Computed values

compound, space group, system, functional, remark, result
O_i in a-InGaZnO4, -, "charge -2, as an oxide ion, with O bonded to Ga at 1.97 Å, Zn at 2.08 Å, In at 2.11 Å, In at 2.14 Å", r2SCAN meta-GGA, a learned potential made the glass, highest harmonic wavenumber of the defect with the host atoms frozen 524 cm⁻¹; Bader charge of that O -1.29 e
O_i in the interfacial region of Si2N2O on Si(001), -, "0.3 Å into the Si from interface 2, bonded to 2 Si at charge 0, bonded to 2 Si at charge -2, Fermi level at the VBM of Si, against O2 molecules", HSE06 hybrid DFT, one site in one model; not checked against measurements, E^f (q = 0) -3.39 eV
Al(CH3)3* on Al-terminated RuAl(100) precovered by CO* at 11.2 nm⁻², -, 1.07 nm² cell, RPBE//rev-vdW-DF2, the same calculation in rev-vdW-DF2 missed its lab check on clean surfaces; it may split as it lands, Ead (negative = bound) 0.13 eV
C6H6 on Rh(100), -, -, rev-vdW-DF2, -, vibrational zero-point energy change accompanying adsorption -0.03 eV; net atoms-in-molecules (AIM) charge of the adsorbate -0.14 e; work function change upon adsorption at one adsorbate per 1.16 nm² -0.84 eV; ω_max of the adsorbate (harmonic) 3069 cm⁻¹
Ga2O3 with an amorphous structure, -, "14 O atoms (those within 4 Å of the defect) at an O vacancy holding one H (charge +1; as H on metal; the missing O was bonded to 3 Ga; nearest metals Ga at 2.0 Å, Ga at 2.0 Å, Ga at 2.2 Å, Ga at 3.1 Å and Ga at 3.3 Å)", r2SCAN meta-GGA, "not checked against measurements; a learned potential made the glass; without the cell's charged background, about 0.2 eV higher per unit of positive charge", mean initial-state chemical shift in O 1s binding energy with respect to the same sites in the defect-free host 0.30 eV
molybdenum disulphide (MoS2), -, "sulfur recoil atom, 2H polytype, bonded to 3 Mo, 150-atom cell at 0 K, at r2SCAN+rVV10's lattice, kicked about 3° off the line of one of its bonds, towards that neighbour, 3° from pointing at a bonded neighbour, 47° from the c axis, on a line that passes 0.1 Å from the Mo atom 2.4 Å ahead, one trajectory after a recoil of 24.8 eV", r2SCAN molecular dynamics, -, kinetic energy of the primary knock-on atom at 3.71 fs 22.53 eV; kinetic energy of the primary knock-on atom at 5.69 fs 18.06 eV; kinetic energy of the primary knock-on atom at 7.98 fs 9.05 eV; kinetic energy of the primary knock-on atom at 12.42 fs 0.65 eV; kinetic energy of the primary knock-on atom at 18.01 fs 7.20 eV; kinetic energy of the primary knock-on atom at 26.26 fs 7.73 eV
"amorphous multicomponent oxide with In, Ga and Zn cations in a mole ratio of 5:1:6", -, "Zn atom (with a share of the trapped electrons; neighbours O at 1.87, 2.04 and 2.10 Å; nearest metal In at 2.52 Å; 3.88 Å from the defect) at interstitial H (charge -1; as a hydroxyl; nearest metals Zn at 2.3 Å, Zn at 2.6 Å, In at 2.7 Å, In at 2.9 Å and In at 2.9 Å)", r2SCAN meta-GGA, "a learned potential made the glass; it may ionize in a larger cell; metals trap two of the electrons, and in HSE06 such forms are almost never as stable as charge +1; includes a lasting rearrangement of the glass", "gain ΔNs in sphere-integrated s-state occupation, referenced to the same atom in the defect-free system 0.06"
the gas-phase silylation CuI + Si2Cl6 → Cu(SiCl3) + SiCl3I, -, -, PW6B95-D3(BJ)//ωB97X-D3(BJ), not checked against measurements, enthalpy of reaction at 298 K 21.8 kJ/mol
surface step Pt(CH3)F5* + H* → PtF5* + CH4* on the (111) face of platinum, -, -, RPBE//rev-vdW-DF2, "the saddle is only one stage's, and another may be higher; DFT didn't follow the whole path", reaction barrier referenced to the separately adsorbed reactants 2.01 eV
rutile GeO2, P42/mnm, "Au on Ge's site, charge 0, spin 1/2, about C2h symmetry, nucleus: O with 2 Ge at 1.86 Å and 1 Au at 1.98 Å, 1.98 Å from the atom with the most spin, mean of 2 alike", DD-PBE0 on HSE06 geometries, -, Fermi contact hyperfine coupling a_iso of ¹⁷O -41.4 MHz; A_dip(¹⁷O) (A∥ = A_iso + 2A_dip) -7.71 MHz; ¹⁷O quadrupolar coupling constant CQ 9.77 MHz; Voronoi spin population of the atom 0.043 electrons
"rearranged form of bare β-Si3N4(0001), after adsorbing 12.0 H per nm²", -, "reaction 1/2 H2(g) → H(surface), 1.50 nm² cell", RPBE//r2SCAN+rVV10, "not checked against measurements; a rebuilt layer, which a real surface needn't reach; its edge-sharing tetrahedra may be unusually reactive", average reaction energy from zero to this coverage -1.04 eV; mean energy of reaction for raising the coverage from 9.3 per nm² to this value -1.09 eV
α-aluminum oxide, R-3c, "Tc atom occupying an Al lattice site, charge +3, spin 1/2, about C1 symmetry, nucleus: Tc with 6 O at 1.76 to 1.97 Å, part of the defect and with the most spin", HSE06 hybrid DFT, not checked against measurements, CQ(⁹⁹Tc) -37.3 MHz; EFG asymmetry parameter η 0.23
a-SiO2 with 2.1 OSiMe3/nm² and 2.1 OH/nm², -, "surface Si atom (bonded to O and 2 C, and to C of the adsorbate; 1.1 Å below the adsorbate-free surface's top heavy atom) beside reacted 3-hexyne (turned into C7H13 (with CH3 from the slab, on Si)), coverage 0.69 per nm²", PBEsol ΔSCF on r2SCAN+rVV10 geometries, "its lab check passed, but had no case like this; one small patch, and a learned potential made the glass; the surface is metastable, as it has a lower form; other products may be lower", "Si 2p3/2 BE (vs. E_vac of the adsorbate-free surface, one-point calibration to experiment) 105.49 eV; silicon 2p3/2 core-electron binding energy shift (ΔCEBE) from the same level in the substrate -2.64 eV"
GaAlAs2 (space group P-4m2) with 12.5% of the Al atoms replaced by Cd (1.4×10²¹ cm⁻³), -, "ordered alloy, periodic array of neutral dopants, at the undoped r2SCAN lattice, no spin-orbit coupling", TASK on r2SCAN geometries, not checked against measurements, computed band gap Eg of the undoped host 1.993 eV
rutile cell of 16 TiO2 formula units in which 3 P and 1 Li occupy Ti sites, -, "lowest arrangement found, stress-free, space group P1, the ideal rutile cell's axes a ≤ b, single domain at 0 K and fixed strain", r2SCAN+rVV10 with PBEsol's Born charges and ε∞, "this method missed its lab check; the rutile cell can't hold a distortion that may lower it; the cell is polar, so this may be a frozen ferroelectric's response; undoped rutile TiO2 comes out much too soft", smallest principal component of the static permittivity tensor 36.2; principal static dielectric constant ε2 (ε1 ≤ ε2 ≤ ε3) 40.3; ε_static (largest eigenvalue) 52.4
InP (F-43m) with Mn on 3.12% of the In sites (6.1×10²⁰ cm⁻³), -, "periodic array of neutral dopants, at the undoped r2SCAN+rVV10 lattice, site symmetry -43m, no spin-orbit coupling", TASK on r2SCAN geometries, the same calculation in HSE06 missed its lab check, computed doping-induced band gap change between the host-like band edges -0.015 eV
"CaO (100) surface, no adsorbates", -, "reaction Ca* + WCl6(g) → [1 W in Ca's place, with 4 Cl adsorbed]* + CaCl2(g) at a top Ca atom (originally bonded to 5 O), 1.37 nm² cell", RPBE//r2SCAN+rVV10, not checked against measurements, conversion reaction energy -4.90 eV
"fluorinated monoclinic ZrO2(001), with 7.5 bridging F per nm², after replacing 5.6 O per nm² by 2 F each", -, 1.07 nm² cell, r2SCAN+rVV10, -, number of severed backbonds in the slab cell 0
bare Ru(0001), -, "band of the antisymmetric C-H stretch of CH3 bonded to three Ru (2 modes per cell) at the reacting site before the step Me* → CH2* + H* (earlier: Me is adsorbed alone), 1.0 nm² cell", rev-vdW-DF2, -, average length of the bonds undergoing the stretching vibration 1.126 angstrom
"amorphous multicomponent oxide with In, Ga and Zn cations in a mole ratio of 1:1:2", -, "Ga atom (with a share of the trapped electrons; neighbours O at 1.89, 1.90 and 1.91 Å; nearest metal In at 2.66 Å; 1.63 Å from the defect) at an O vacancy holding one H (charge -1; as H on metal; the missing O was bonded to 1 In, 1 Ga and 2 Zn; nearest metals In at 1.6 Å, Ga at 1.6 Å, Zn at 2.5 Å, Ga at 2.9 Å and Zn at 2.9 Å)", HSE06 on r2SCAN geometries, "such values missed their lab check; a learned potential made the glass; metals trap two of the electrons, and in HSE06 such forms are almost never as stable as charge +1", nuclear quadrupole coupling constant C_Q of ⁷¹Ga -14.3 MHz; EFG asymmetry parameter η 0.70
perfect body-centred cubic Mo, -, "pulled normal to (332) at 0 K with the lateral lattice held and no shear, in its smallest cell, which allows no slip, tension positive", RPBE, -, normal stress at 18% elongation 35.0 GPa; normal stress at 21% elongation 37.1 GPa; normal stress at 24% elongation 38.7 GPa; normal stress at 27% elongation 39.9 GPa; normal stress at 30% elongation 40.6 GPa; normal stress at 33% elongation 40.8 GPa
InAlP2 (P-4m2) with Si on 1.56% of the P sites (3.4×10²⁰ cm⁻³), -, "ordered alloy, periodic array of neutral dopants, at the undoped r2SCAN lattice, no spin-orbit coupling", TASK on r2SCAN geometries, not checked against measurements, shift on doping of the fourth-lowest level into which the valence band edge splits (minority spin) 0.512 eV; spectral weight of the fourth-lowest level into which the valence band edge splits (minority spin) 13 %
reaction SiH3N(CH3)2* → N(CH3)2* + SiH3* on Si-terminated tetragonal WSi2(112) precovered with 4.0 N(CH3)2 per nm², -, 1.24 nm² cell, harmonic transition-state theory on optB88-vdW//rev-vdW-DF2, "the same calculation in rev-vdW-DF2 missed its lab check on clean surfaces' barriers; only an estimate, as no saddle converged; may be too fast, as any rise to the separated fragments isn't counted", "log10 of the rate constant of the forward reaction in s⁻¹ at 200 °C -9.6; log10 of the rate constant of the forward reaction in s⁻¹ at 300 °C -6.2; log10 of the rate constant of the forward reaction in s⁻¹ at 400 °C -3.8; log10 γ (reaction probability per gas-phase collision with the surface, no blocking by the layer, 300 °C) -18.3"
gadolinium-doped tetragonal HfO2 (space group P42/nmc) with Gd on 6.25% of its cation sites and compensating vacancies on 1.56% of its O sites, -, "clamped to the polar phase's (111) plane at 0% biaxial strain, in its own lowest orientation, one quasi-random Hf30Gd2O63 cell", HSE06 on r2SCAN+rVV10 geometries, "the same calculation in r2SCAN+rVV10 missed its lab check; the tetragonal cell is distorted, and is tetragonal only on average", energy relative to the polar o-phase (Pca2_1) film 35.2 meV per formula unit